Computed values

alpha-PbO2 (Pbcn), (010) surface, 8.9 Å film | GAM | ionization energy 7.12 eV
CaBa2S3 (Immm, no. 71), (100)-oriented surface, 4.3 Å film | HSE06 hybrid DFT | ionization energy 4.69 eV
KLiZnTe2 (I-4m2), (100) surface, 8.7 Å film | GGA-PBEsol | ionization energy 4.51 eV
YSeF (P63/mmc), (10-10) surface, 7.0 Å film | HSE06 hybrid DFT | ionization energy 7.20 eV
SnCu2Tl2Se4 (Fmm2, no. 42), (110)-oriented surface, 16.0 Å film | GGA-PBEsol | ionization energy 5.14 eV
double perovskite barium holmium tantalate, (110)-oriented surface, 11.9 Å film | HSE06 hybrid DFT | ionization energy 6.06 eV
Sn2CaBr6 (C2/m, no. 12), two-dimensional (2D) nanosheet, 3 layers | HSE06 hybrid DFT | ionization energy 7.02 eV
Sr2SeBr2, Cl on the Br site (Cl_Br) in a sheet, 1 in 14 | HSE06 hybrid DFT (remark: doubtful) | ionization energy 7.35 eV
HgZn3STe3 (Amm2), (010) surface, 12.7 Å film | HISS | ionization energy 5.94 eV
HgMgI2 (R-3m, no. 166), (11-20)-oriented surface, 10.2 Å film | r2SCAN meta-GGA | ionization energy 5.74 eV
CsAuF6 (R-3m), (11-20) surface, 16.1 Å film | HSE06 hybrid DFT | ionization energy 10.39 eV
AlCdCl4 (P-1, no. 2), two-dimensional (2D) nanosheet, 2 layers | sX-LDA | ionization energy 6.97 eV
NaBeP (P4/nmm), (100) surface, 7.5 Å film | HSE06 hybrid DFT | ionization energy 4.00 eV
MgZn2N2 (P-3m1), (10-11) surface, 5.1 Å film | PBEsol+D3 | ionization energy 3.59 eV
Li2KSbSe4 (I-42m, no. 121), (100)-oriented surface, 10.5 Å film | GGA-PBEsol | ionization energy 5.82 eV
IrKS2, (11-20)-oriented film, about 11 Å thick (on the ordered crystal's own axes) | r2SCAN meta-GGA | ionization energy 3.46 eV
AlGaSe3, Sn on the Ga site (Sn_Ga) in a sheet, 1 in 6 | rev-vdW-DF2 | ionization energy 5.72 eV
lanthanum titanium trioxide (C2/m, no. 12), (001)-oriented surface, 11.7 Å film | AM05 | ionization energy 1.46 eV
Sr2Sb2Te, (101)-oriented film, about 12 Å thick (on the ordered crystal's own axes), with Bi for the outermost Sb | HSE06 hybrid DFT | ionization energy 2.75 eV
CuPS (Pnma, no. 62), (010)-oriented surface, 3.5 Å film | HSE03 (remark: doubtful: this k-mesh is coarse for a metal) | ionization energy 5.62 eV
TiHfSSe3, two-dimensional (2D) nanosheet | r2SCAN meta-GGA | ionization energy 5.74 eV
In2ScYN4 (P4mm, no. 99), (110)-oriented surface, 11.7 Å film | GGA-PBEsol | ionization energy 3.95 eV
GaIn2As3 (C2221, no. 20), (110)-oriented surface, 11.3 Å film | r2SCAN meta-GGA | ionization energy 4.83 eV
scandium(III) sulfide (Fddd, no. 70), (001)-oriented surface, 5.5 Å film | HSE06 hybrid DFT | ionization energy 6.01 eV
Mg2CdZnO4 (I-42m), (100) surface, 11.8 Å film | DFT-LDA | ionization energy 6.32 eV
lithium hafnium chloride, Se on the Cl site (Se_Cl) in a sheet, 1 in 24 | HSE06 hybrid DFT | ionization energy 7.38 eV
Zn3CdSe2Te2 (Cm, no. 8), (010)-oriented surface, 10.5 Å film | r2SCAN+D3(BJ) | ionization energy 5.67 eV
SnZrS4 (C2/c, no. 15), two-dimensional (2D) nanosheet, 2 layers | TM | ionization energy 6.78 eV
In2NAs (Pmc21), (110) surface, 6.7 Å film | HSE06 hybrid DFT | ionization energy 5.56 eV
Zn2HgS3 (P21, no. 4), (110)-oriented surface, 3.8 Å film | GGA-PBEsol | ionization energy 5.97 eV
GeSi5 (R32, no. 155), (0001)-oriented surface, 12.7 Å film, hydrogen-capped | HISS | ionization energy 5.04 eV
CeNaSe2 (R-3m, no. 166), (11-20)-oriented surface, 12.7 Å film | HSE06 hybrid DFT | ionization energy 5.08 eV